| crystal | case | theory | remark | result |
|---|---|---|---|---|
| α-cristobalite SiO2(101) with 4.9 × 10¹⁴ OCH3 cm⁻² | etch step (*O)3Si(OCH3) + HF(g) + H2O(g) → (*O)2SiF(OCH3) + *OH + H2O(g) (HF breaking the Si-O back bond, with H2O as the proton's relay), 1.63 nm² slab model | HSE06-D3(BJ)//r2SCAN+rVV10 | the product has a lower form | calculated electronic gap of the thin product slab (surface states included, no gas-phase products present) 6.86 eV; E_HOMO of the reacted slab (E_vac = 0, any gas product removed) -7.50 eV; lowest unoccupied energy level of the slab relative to vacuum after the reaction step and removal of any gaseous product -0.64 eV |
| OH-terminated Si(111) (one OH per top-layer Si) | etch step (*Si)3Si(OH) + HCl(g) → (*Si)2SiCl(OH) + *SiH (HCl breaking the Si-Si back bond), 1.15 nm² slab model | HSE06-D3(BJ)//r2SCAN+rVV10 | its k-points omit Γ, so the gap may be too wide | calculated pre-reaction bandgap of the thin slab with surface states 1.74 eV; vacuum-aligned HOMO level of the starting slab -4.91 eV; lowest unoccupied level of the slab relative to the vacuum level before reaction -3.17 eV; calculated band gap of the thin slab with adsorbed products, including surface states 1.80 eV |
| NH2/NH-terminated β-Si3N4(0001) (6.0 and 6.0 nm⁻², respectively) | reaction N-TaCl4* + N2H4 → N-TaCl3(NHNH2)* + HCl (co-reactant's ligand exchange; following N-H* + TaCl5 → N-TaCl4* + HCl; the grafted Ta is bonded to one N of the surface; one surface proton has also moved), lateral cell size 1.50 nm² | HSE06-D3(BJ)//r2SCAN+rVV10 | other bonds change too | calculated final-state band gap Eg of the thin slab (with surface states, without any gas-phase product) 2.91 eV; post-reaction HOMO level of the slab relative to E_vac (any gaseous by-product removed) -5.93 eV; energy of the slab's lowest unoccupied state relative to the vacuum level after reaction and removal of any gas-phase product -3.02 eV |